Simulation summary

wurtzite SeZn, (11-20) surface plane, 7.9 Å thick film; HSE06@PBE; theoretical minimum vertical band gap: 3.178 eV; vs experiment: bulk SeZn (wurtzite, P63mc): band gap 2.83 eV (300 K)